crystal  symmetry  case  method  remark  mean radial shift ⟨Δr⟩ of the defect's first neighbours (negative if inward) [Å]  largest displacement magnitude among host-lattice atoms [Å]
Sr2CuO2ClI  I4mm, No. 107  neutral iodine vacancy (V_I), 35-atom supercell  r²SCAN  -  -0.033  0.200
W-Al compound WAl3  Pmm2, No. 25  neutral aluminum vacancy (V_Al) (site 1 of 3), 32-atom supercell  r²SCAN  -  -0.043  0.098
Ti-Ir compound Ti3Ir  Immm, No. 71  neutral titanium vacancy (V_Ti) (site 1 of 2), 36-atom supercell  r²SCAN  -  0.002  0.089
barium lanthanum sulfide (BaLa2S4)  Cmcm, No. 63  neutral sulfur vacancy (V_S) (next to 3 La), 28-atom supercell  r²SCAN  -  0.116  0.179
Ta11Nb  C2/m  neutral Ta vacancy (site 3 of 5), 36-atom cell  r²SCAN  -  -0.153  0.181
potassium sodium scandium bromide (KNa2ScBr6)  R3, No. 146  neutral sodium vacancy (V_Na) (site 2 of 2), 40-atom supercell  r²SCAN  -  0.077  0.294
wurtz-stannite AgCd2GaSe4  Pmn21  neutral Ag vacancy, 32-atom cell  r²SCAN  -  -0.159  0.244
InGa5P4As2  Pm, No. 6  neutral gallium vacancy (V_Ga) (site 1 of 5), 24-atom supercell  r²SCAN  -  -0.073  0.240
Y8BTe4S3  R-3m, No. 166  neutral yttrium vacancy (V_Y) (3-fold site), 32-atom supercell  r²SCAN  -  0.075  0.129
In2AlPSb2  Cm, No. 8  neutral phosphorus-on-aluminum antisite defect (P_Al) (next to 2 P and 2 Sb), 36-atom supercell  r²SCAN  -  0.018  0.237
Hg6S2Se3Te  P-4m2, No. 115  neutral sulfur vacancy (V_S), 24-atom supercell  r²SCAN  -  -0.028  1.107
H4CoO2Br2  C2/m, No. 12  neutral hydrogen vacancy (V_H), 27-atom supercell  GGA-PBEsol  -  0.036  0.124
KCrC4H4O10  C2/m, No. 12  neutral oxygen vacancy (V_O) (site 3 of 3), 40-atom supercell  GGA-PBEsol  -  -0.060  0.143
Mg-Zr-Pd compound MgZr2Pd9  P4/mmm, No. 123  neutral zirconium vacancy (V_Zr), 24-atom supercell  r²SCAN  -  -0.031  0.151
Cr-Co-Zn compound CrCo2Zn2  I4/mmm, No. 139  neutral chromium vacancy (V_Cr), 25-atom supercell  r²SCAN  -  -0.099  0.111
Ga3Al2P2As3  Cm, No. 8  neutral phosphorus vacancy (V_P) (site 2 of 2), 30-atom supercell  r²SCAN  -  -0.149  0.569
Pd-Ag-Zn compound Pd2AgZn  Fm-3m, No. 225  neutral silver-on-palladium antisite defect (Ag_Pd), 32-atom supercell  r²SCAN  -  0.037  0.065
cobalt technetium chloride (CoTcCl6)  P-31m, No. 162  neutral technetium-on-chlorine antisite defect (Tc_Cl), 24-atom supercell  r²SCAN+rVV10  -  -0.370  0.586
lithium tetraiodogallate (LiGaI4)  I-4, No. 82  neutral gallium vacancy (V_Ga), 48-atom supercell  r²SCAN  -  -0.322  0.910
Ba2LaCu5S6  C2/m  neutral Cu vacancy (next to 1 Cu and 4 S), 42-atom cell  GGA-PBEsol  doubtful: a label or description may not fit the structure that was computed  -0.505  2.448
Y3Mn2Ge7  P2/m  neutral Mn vacancy, 24-atom cell  r²SCAN  -  -0.222  0.266
magnesium cadmium zinc selenide (MgCdZn6Se8)  P-4m2, No. 115  neutral selenium vacancy (V_Se) (next to 1 Cd and 3 Zn), 32-atom supercell  r²SCAN  -  -0.161  1.016
Ta-Cr compound Ta13Cr3  Amm2, No. 38  neutral tantalum vacancy (V_Ta) (site 3 of 7), 32-atom supercell  r²SCAN  -  -0.035  0.189
Ti-Mn-Fe compound TiMnFe4  F-43m, No. 216  neutral titanium vacancy (V_Ti), 24-atom supercell  GGA-PBEsol  doubtful  -0.015  0.035